First-principles data

| Compound | Case | Method | Remark | ²H C_Q [MHz] | Asymmetry parameter of the nuclear quadrupole interaction |
|---|---|---|---|---|---|
| a-InGaZnO₄ cooled at a rate of 3 × 10¹² K/s | H atom (of a hydroxyl; nearest O at 0.991 and 1.74 Å; its O has Zn at 2.02 Å (which has 4 O), Ga at 2.16 Å (5 O), In at 2.32 Å (6 O)) at interstitial H (charge +1; as a hydroxyl; nearest metals Zn at 2.4 Å, Zn at 2.5 Å, In at 2.6 Å, Ga at 2.9 Å and In at 3.0 Å) | DFT (r2SCAN) | such values missed their lab check, which had only other elements; a learned potential made the glass; includes a lasting rearrangement of the glass | 0.218 | 0.05 |